NbRuCo, (11-20)-cut slab, about 8 Å thick by optPBE-vdW -> computed band gap 0.00 eV
orthorhombic lanthanum indium oxide by r2SCAN -> computed band gap 3.48 eV
Mg8Ru4Al3In (Imm2, #44) by PBEsol -> computed band gap 0.00 eV
Ni4Au3In2 (C2/m, #12) by HSE06 -> computed band gap 0.00 eV
LiCaAs (P4/nmm, #129), (001) surface, 13.7 Å film by HISS -> computed band gap 1.69 eV
K2SnBr4 (C2/m), (100) surface, 18.6 Å film by GW (G0W0 from r2SCAN) -> computed band gap 4.32 eV
ZrRuIn, (010) film, about 12 Å thick ({001} on the underlying tetragonal axes), with Ga for the outermost In by HSE12s -> computed band gap 0.00 eV
IrPTe (Pca2_1, #29), (010) surface, 18.2 Å film by PBEsol -> computed band gap 0.61 eV
BSe (boron monoselenide) (R-3m, #166) by r2SCAN+rVV10 -> computed band gap 2.04 eV
Fe4SeS5 (C2, #5) by HSE06 (remark: doubtful) -> computed band gap 0.51 eV
InGa3P2As2 (Cm, #8) by BLYP+D3 -> computed band gap 0.69 eV
Zn4SeS3 (Cm, #8) by r2SCAN -> computed band gap 2.44 eV
Cu2ZnIn2Se5 (Cm, #8) by r2SCAN -> computed band gap 0.00 eV
SrAl2Te4, (100)-cut slab, about 12 Å thick (on the ordered crystal's own axes) by PBEsol -> computed band gap 1.77 eV
W2SeTe3 (P21/m), sheet, 1 layer by evGW0@PBEsol -> computed band gap 1.93 eV
LiYCu2P2 (P-3m1, #164), (10-10) surface, 3.4 Å film by BEEF-vdW -> computed band gap 0.00 eV
ZrSnTe10 (Amm2, #38) by HSE06 -> computed band gap 0.00 eV
IrPd8 (I4/mmm, #139), (001) surface, 5.8 Å film by PBEsol -> computed band gap 0.00 eV
CaCo2P2 (I4/mmm), (100) surface, 3.8 Å film by PBEsol -> computed band gap 0.00 eV
Ge3Te4 (R-3m), sheet, 1 layer by HSE06 -> computed band gap 0.00 eV
SrCa3Pd4P4 (Pmm2, #25) by LDA -> computed band gap 0.00 eV
CoNiCu3 (R3m, #160), (11-20) surface, 3.7 Å film by HSE06 -> computed band gap 0.00 eV
Ba3In2Ge4 (C2/m, #12), (001) surface, 17.4 Å film by r2SCAN+SOC -> computed band gap 0.00 eV
KTe (dipotassium ditelluride) (P6_3/mmc, #194), (11-20) surface, 13.9 Å film by N12 -> computed band gap 0.74 eV
Hf6CoPd2 (Amm2, #38), (010) surface, 13.7 Å film by HSE06 -> computed band gap 0.00 eV
MgCu2In (P63/mmc), (11-20) surface, 10.9 Å film by LDA -> computed band gap 0.00 eV
Rb2AgCl7 (C2/m, #12) by HSE06 -> computed band gap 1.82 eV
IrSn2 (Fm-3m, #225), (311) surface, 5.7 Å film by HSEsol -> computed band gap 0.00 eV; vs lab value: bulk IrSn2 (Fm-3m): band gap 0 eV (a metal, no gap)
In2Ga2P3As, (11-20)-cut slab, about 10 Å thick (on the ordered crystal's own axes), with Sb for the outermost As by HSE06 -> computed band gap 1.89 eV
VNiPd6 (P4/mmm) by PBEsol -> computed band gap 0.00 eV
TiPtS3Te (Cm, #8) by rev-vdW-DF2 (remark: doubtful: the gap is so narrow that the bands may be crossed or inverted) -> computed band gap 0.03 eV
BaSrGeAs2 (P2_1, #4) by HSEsol -> computed band gap 0.96 eV